{"compound": "NiAl (nickel monoaluminide)", "space_group": "Pm3̄m, no. 221", "system": "interstitial hydrogen paired with off-centre substitutional oxygen on the nickel site, CsCl-structured host, 108-site supercell, separation 2.43 Å, disjoint first-neighbour shells, local environment of H: 1 Ni and of O: 4 Al, 1 Ni", "method": "r²SCAN", "change in the relaxation volume on pairing [Å³]": -1.4, "largest displacement of a host atom [Å]": 0.28, "Bader charge of H [e]": -0.64, "shortest H-Ni distance [Å]": 1.54, "Bader charge of O [e]": -1.71, "shortest O-Al distance [Å]": 1.98}
{"compound": "the gas-phase protolysis GeClI3 + HI → GeI4 + HCl", "method": "ωB97M-V//ωB97X-D3(BJ)", "remark": "this method missed its lab check on activation energies", "activation enthalpy at 298 K (from separated reactants, singlet path) [kJ/mol]": 145.9}
{"compound": "amorphous indium gallium oxide with an atomic In:Ga ratio of 1:2", "system": "O atom (bonded to 2 In and 1 Ga; 2.83 Å from the defect) at an O vacancy (charge +2; the missing O was bonded to 3 Ga; nearest metals Ga at 1.9 Å, Ga at 2.1 Å, Ga at 2.4 Å, Ga at 3.1 Å and In at 3.3 Å)", "method": "LAK on r2SCAN geometries", "remark": "such values missed their lab check; a learned potential made the glass", "quadrupole coupling C_Q of ¹⁷O [MHz]": 5.83}
{"compound": "NiSi (nickel monosilicide)", "space_group": "Pnma, no. 62", "system": "C_Ni–N_Ni defect pair, with both C and N off-center,, MnP structure type, 96-site cell, pair separation 2.80 Å (site separation 2.65 Å), no common host neighbour, C with 4 Si neighbours, N with 3 Si and 1 Ni neighbours", "method": "r²SCAN", "change in the relaxation volume on pairing [Å³]": -1.8, "largest displacement of a host atom [Å]": 0.75, "Bader charge of C [e]": -2.64, "shortest C-Si distance [Å]": 1.85, "displacement of C off the lattice site [Å]": 0.97, "Bader charge of N [e]": -2.19}
{"compound": "4H-SiC substrate with its polar faces covered by nitrided SiO₂", "system": "O atom (bonded to 2 Si at 1.65 Å with an angle of 134°; 1.5 Å from the defect's centre; 0.9 Å into the amorphous SiO2 from the interface at the Si face (0001) of 4H-SiC) at an O vacancy with added H (charge 0; spin moment 1 μB; 1.6 Å into the amorphous SiO2 from the interface at the Si face (0001) of 4H-SiC) in a stack", "method": "PBEsol ΔSCF on HSE06 geometries", "remark": "atoms' shifts narrowly missed their lab check; one small model of the interface; a lower structure may be missing", "initial-state part of the O 1s shift (relative to the mean line inside the amorphous SiO2 without the defect) [eV]": 0.13, "final-state (screening) part of the O 1s shift (relative to the mean line inside the amorphous SiO2 without the defect) [eV]": -0.87}
{"compound": "θ-alumina", "space_group": "C2/m, no. 12", "system": "Hf(Al), charge 0, spin 1/2, on the Al site with 6 O at a mean 1.93 Å, about Cs symmetry, nucleus: Al with 6 O at 1.81 to 1.99 Å, 3.05 Å from the atom with the most spin, mean of 2 alike", "method": "r2SCAN on HSE06 geometries", "quadrupole coupling eQVzz/h of ²⁷Al [MHz]": -4.72, "net spin on the atom (in its Voronoi cell) [electrons]": 0.011}
{"compound": "amorphous InGaZnO₄ surface with 6.9 OH groups per nm²", "system": "band of the Al-O stretch of O bonded to Al, In and Zn (mixed with the skeletal bend at Al bonded to Cl and three O; Zn-O stretch of O bonded to Al, In and Zn; the lower in wavenumber of 2 such; one mode per cell) at the reacting site after the step O-H* + O-AlCl2* → (O)2AlCl* + HCl (earlier: AlCl3 monomer binds at O-H and loses Cl as HCl), 1.2 nm² per periodic cell", "method": "PBEsol", "remark": "not checked against measurements; one small patch, and a learned potential made the glass; other bonds also changed, which the equation doesn't show; the product may have lower forms", "infrared intensity (per cell, field normal to the surface) [km/mol]": 12}
{"compound": "TiSi₂ (titanium disilicide)", "space_group": "Cmcm, no. 63", "system": "silver hopping between interstitial positions, a < c < b", "method": "RPBE on r2SCAN geometries", "remark": "not checked against measurements", "migration barrier (within the (010) plane) [eV]": 1.47, "upper bound on the migration barrier (in all three dimensions) [eV]": 2.19, "solution energy at the highest saddle (against bulk Ag) [eV]": 5.95}
{"compound": "interstitial F at the coincidence interface of RuAl(110) with O-terminated α-quartz SiO2(0001)", "system": "most stable site, one solute atom per 1.26 nm², matched at 10:6 surface cells, rotated by 0°, SiO2 strained by 1.1% and -1%", "method": "r²SCAN", "remark": "an idealized interface, with no sites tried inside the SiO2; the partner has distorted; may not be fully relaxed; the host has moments that may be an artifact; the interface was relaxed in a higher electronic state", "shortest F-Al distance from the solute [Å]": 1.77, "Bader charge of the F solute [e]": -0.93, "Voronoi volume of the F solute [Å³]": 14.5}
{"compound": "HfZrO4", "space_group": "Pc", "system": "Mn on Hf's site, polar orthorhombic phase, Hf and Zr in alternate (001) planes, charge -2, spin 5/2, about C1 symmetry, nucleus: Mn with 6 O at 2.09 to 2.34 Å, part of the defect and with the most spin", "method": "PBEsol on HSE06 geometries", "remark": "not checked against measurements; the sign means little, as η is near 1", "quadrupole coupling eQVzz/h of ⁵⁵Mn [MHz]": -21.6}
{"compound": "monoclinic ZrO2", "space_group": "P21/c", "system": "W on Zr's site, charge -1, spin 3/2, about C1 symmetry, nucleus: W with 6 O at 2.03 to 2.23 Å, part of the defect and with the most spin", "method": "PBEsol on HSE06 geometries", "remark": "transition-metal guests' couplings missed their lab check; the orbital term is left out, and may be large; the isotropic part lacks core polarization", "axial ¹⁸³W hyperfine coupling b (A∥ = a + 2b) [MHz]": 1.80}
{"compound": "Sb₂Te₃ (antimony telluride)", "system": "PKA on the Sb sublattice, tetradymite, 6 Te neighbours, 140 atoms, 0 K, r2SCAN+rVV10 lattice, kick direction [-0.84 1 -0.16 -0.28], 14° off the nearest bond, impact parameter 0.8 Å at the Te atom 3.1 Å downstream, one simulation after a 10.9 eV kick", "method": "r2SCAN molecular dynamics", "number of atoms left out of place (interstitial, shifted or on another element's site)": 1, "number of atoms that took a like atom's site": 0.00, "final distance of the struck atom from its site [Å]": 0.1}
{"compound": "solid C8H18Ge2 (SMILES [CH3][Ge]([CH3])([CH3])[C]#[C][Ge]([CH3])([CH3])[CH3])", "system": "hypothetical P21/c molecular crystal with 2 formula units in the primitive cell, packing taken from the Si analog", "method": "rev-vdW-DF2", "remark": "this method missed its lab check on differences between like compounds; melting and decomposition are ignored; a very soft mode may overstate the entropy and pressure; this functional's sublimation energies depend on the pseudopotentials", "log10 of the vapor pressure in Pa (0 °C)": 1.7}
{"compound": "amorphous gallium zinc oxide with an atomic Ga:Zn ratio of 5:1", "system": "Ga atom (bonded to 4 O at 1.83 to 1.90 Å) (the higher in coupling of 2 such), quenched structure 3, no defects", "method": "r²SCAN", "remark": "such values missed their lab check; a learned potential made the glass", "quadrupole coupling C_Q of ⁷¹Ga [MHz]": 19.1, "field-gradient asymmetry η": 0.41}
{"compound": "SiMe3(NMe2) adsorbed on GaAs(110), with one OH on each top Ga and one H on each top As", "system": "intact molecule, surface coverage 0.74 nm^-2", "method": "rev-vdW-DF2//r2SCAN+rVV10", "remark": "not checked against measurements; the surface is metastable, as it has a lower form; at best metastable, as a reacted form is lower in r2SCAN+rVV10", "adsorption energy (negative if bound) [eV]": -0.69}
{"compound": "amorphous In-Ga-Zn oxide (In:Ga:Zn = 3:1:1)", "system": "In atom (bonded to 5 O and 1 H; to 5 O without the defect; 1.87 Å from the defect) at interstitial H (charge -1; as H on metal; nearest metals Zn at 1.6 Å, In at 1.9 Å, In at 2.3 Å, Zn at 3.0 Å and Zn at 3.5 Å)", "method": "LAK on r2SCAN geometries", "remark": "such values missed their lab check, which had only other elements; a learned potential made the glass; usually not the lowest form at this charge", "quadrupole coupling C_Q of ¹¹⁵In [MHz]": -110}
{"compound": "SiH₃CH₃_ad → CH₃_ad + SiH₃_ad on F-precovered TaSi₂(101̄2) (Si-term., 15.7 F_ad/nm²)", "system": "slab cell with a surface area of 1.53 nm²", "method": "RPBE//rev-vdW-DF2", "remark": "the surface itself rearranges; the layer rearranges into a lower form than its reference; the layer has a lower arrangement that the search missed; the barrier may be too high, as the path starts above the reactants' lowest state; counts from the reactant's rearranged layer; the top may be too high, as its layer is in a higher form than the reactant's; the search may have missed a lower arrangement of the layer; may include a further rebuilding of the surface; the reactant is unbound in this method, so this means little", "activation barrier from the adsorbed reactant [eV]": 1.85}
{"compound": "I transfer from Al(CH₃CH(CH₂)CH₃)I* to the Al-terminated D023-ZrAl₃(110) surface, forming Al(CH₃CH(CH₂)CH₃)* + I*", "method": "rev-vdW-DF2", "Al-I distance in the transition state (breaking bond) [Å]": 3.08, "magnitude of the transition state's imaginary frequency (rigid slab) [cm-1]": 19, "net Bader charge on the adsorbate in the transition state [e]": -0.62, "zero-point correction to the forward barrier [eV]": 0.00}
{"compound": "amorphous oxide with a metal composition of In:Ga:Zn = 1:1:4", "system": "O atom (bonded to 1 In, 1 Ga and 1 Zn; 2.71 Å from the defect) at interstitial H (charge +1; as a hydroxyl; nearest metals Zn at 2.4 Å, In at 2.5 Å, Zn at 2.5 Å, In at 2.6 Å and Zn at 2.7 Å)", "method": "LAK on r2SCAN geometries", "remark": "such values missed their lab check; a learned potential made the glass; includes a lasting rearrangement of the glass; the sign means little, as η is near 1", "quadrupole coupling C_Q of ¹⁷O [MHz]": -2.77}
{"compound": "(001)-(2×1) surface of Ge, clean away from the reaction site", "system": "reaction PHC(CH3)3* → PC(CH3)3* + H* (decomposition of an adsorbed fragment; the group's H moves to a surface Ge atom that is bonded to its site, and its P atom bonds to a surface Ge atom that is bonded to its site) at neighbouring atoms of two dimers in one row (Ge-PHC(CH3)3 and Ge-H), in-plane supercell area 2.56 nm²", "method": "r2SCAN+rVV10", "remark": "this method missed its lab check on barriers", "activation barrier [eV]": 0.84, "reverse barrier [eV]": 0.72}
{"compound": "F at the [11̄0]-tilt Σ3 (112) coherent twin boundary in body-centered cubic W", "system": "on W sites, solute coverage 2.71 atoms/nm²", "method": "PBEsol with spin–orbit coupling + Landauer transport", "remark": "the same calculation in r2SCAN missed its lab check on pure metals' clean boundaries; may not be converged", "specific resistance added to the clean boundary's [fΩ m²]": 0.46, "specific resistance [fΩ m²]": 1.65, "mean electron reflection probability [%]": 56.3, "Landauer conductance per area [×10¹⁵ S/m²]": 0.3415}
{"compound": "C on Ga's site with added H near the interface of Si3N4 on the polar faces of GaN", "system": "3.7 Å into the GaN from interface 1, the Ga face, (0001), of GaN against Si3N4", "method": "HISS", "remark": "one site in one model; not checked against measurements", "binding energy (positive if bound) relative to a free H atom (charge 0 before and after) [eV]": 3.88, "binding energy (positive if bound) relative to a free H atom (Fermi level at the CBM of GaN) [eV]": 3.88}
{"compound": "amorphous indium zinc oxide with an atomic In:Zn ratio of 1:5", "system": "Zn atom (bonded to 4 O; 3.97 Å from the defect) at an O vacancy holding two H (charge 0; as two H on metals; the missing O was bonded to 4 Zn; nearest metals Zn at 1.9 Å, Zn at 1.9 Å, Zn at 2.3 Å, Zn at 2.4 Å and Zn at 3.1 Å)", "method": "r²SCAN", "remark": "such values missed their lab check; a learned potential made the glass", "quadrupole coupling C_Q of ⁶⁷Zn [MHz]": -14.0, "field-gradient asymmetry η": 0.81}
{"compound": "amorphous indium zinc oxide with an atomic In:Zn ratio of 1:3", "system": "Zn atom (bonded to 4 O; 2.76 Å from the defect) at an O vacancy holding one H (charge -1; as H on metal; the missing O was bonded to 2 In and 2 Zn; nearest metals Zn at 1.9 Å, In at 1.9 Å, Zn at 2.1 Å, In at 2.4 Å and Zn at 2.7 Å)", "method": "LAK on r2SCAN geometries", "remark": "such values missed their lab check; a learned potential made the glass; it may ionize in a larger cell; metals trap two of the electrons, and in HSE06 such forms are almost never as stable as charge +1", "quadrupole coupling C_Q of ⁶⁷Zn [MHz]": 7.4}
{"compound": "N₂O* dissociation into NO* + N* on the Mo(110) surface at an acac coverage of 2.3 nm⁻²", "system": "1.75 nm² cell, acac: acetylacetonate", "method": "harmonic transition-state theory on optB88-vdW//rev-vdW-DF2", "remark": "the same calculation in rev-vdW-DF2 missed its lab check on clean surfaces' barriers; the layer has a lower arrangement that the search missed; the barrier may be too high, as the path starts above the reactants' lowest state; the layer rearranges into a higher form than its reference, and a lower one may exist", "log10 of the backward rate constant in s⁻¹ (300 °C, per site at unit coverages)": -10.5, "log10 of the reaction probability per collision from the gas (300 °C, if the layer doesn't block it)": 0.0}
{"compound": "bare Pt(111)", "system": "ordered monolayer of the phosphonic acid C6H7O3P (R-PO(OH)2 → RPO3H* + ½ H2, R = phenyl), 5 molecules per nm², 2 per cell", "method": "rev-vdW-DF2", "remark": "this kind of calculation missed its lab check; such tilts were far too large; includes a rearrangement of the surface", "mean tilt of the tails from the surface normal [degrees]": 8.5}
{"compound": "pristine Pd(111)", "system": "Hf atom (bonded to 3 N and 5 C) of intact adsorbed HfCp(NMe2)3, areal coverage of 0.95 per square nanometer", "method": "PBEsol ΔSCF on r2SCAN+rVV10 geometries", "remark": "not checked against measurements; less sure for a transition metal in a compound", "core-level Hf 4f7/2 binding-energy shift (relative to Hf bonded to 3 N and 5 C in gaseous HfCp(NMe2)3, after adding the adsorbate-free surface's work function) [eV]": 0.97}
{"compound": "rhombohedral barium titanate", "system": "Ruᵢ, μi = μi(pure element) for every species", "method": "HSE06", "remark": "a lower state may be missing; a hybrid suits this metal reservoir poorly; not checked against measurements", "formation energy with Fermi level in mid gap [eV]": 4.01, "most stable charge with Fermi level in mid gap [e]": 3, "formation energy with Fermi level at valence band top (charge +5) [eV]": -3.51, "formation energy with Fermi level at valence band top (charge +4) [eV]": -3.30, "formation energy with Fermi level at valence band top (charge +3) [eV]": -2.23, "formation energy with Fermi level at valence band top (charge +2) [eV]": -0.10}
{"compound": "gaseous CuF(hfac)⁺", "system": "triplet, cation of: fluoro(hexafluoroacetylacetonato)copper", "method": "ωB97X-D3(BJ)", "remark": "a ground state's spin is unsure", "zero-point energy [eV]": 1.871}
{"compound": "Si (silicon)", "space_group": "Fd3̄m, no. 227", "system": "Nb substituting for Si at the interstitial-type Frank partial, Burgers vector 1/3⟨111⟩, line along ⟨110⟩, fault plane (111), core structure: 5/7 ring, with every atom fourfold, one defect per 15.4 Å of line", "method": "r²SCAN", "distance from Nb to its nearest atom (at the core, charge 0) [Å]": 2.44, "Löwdin charge of Nb (at the core, charge 0) [e]": 0.48, "Hirshfeld moment of Nb (at the core, charge 0) [μB]": 0.69, "distance of its best site from the core's centre (charge 0) [Å]": 2.6, "excess Voronoi volume of its best site in the clean core (charge 0) [%]": 4.7}
{"compound": "a (111) superlattice of perovskite SrZrO3 and BaZrO3", "system": "3 and 1 cation planes in turn, stress-free, space group P21, pseudocubic axes a ≤ b ≤ c", "method": "PBEsol", "remark": "not checked against measurements", "mean polar displacement of Zr along a [Å]": 0.000, "mean polar displacement of Zr along b [Å]": 0.005, "mean polar displacement of Zr along c [Å]": 0.005}
{"compound": "β-gallium oxide", "space_group": "C2/m, no. 12", "system": "K(Ga), 6-coordinate Ga site, mean Ga–O bond length 2.00 Å, spin-only moments 1 μB (charge -1) and 0 μB (charge -2)", "method": "HISS + one-dimensional multiphonon theory with HSE06 coupling", "remark": "one charge is never the lowest (negative U); the host also self-traps holes; from an extrapolated curve; near or past the s-wave limit, so it only shows fast capture; such values missed their lab check badly, and real capture can be far faster", "direct multiphonon capture cross-section at 300 K (hole capture at charge -2) [cm²]": 4.4e-15}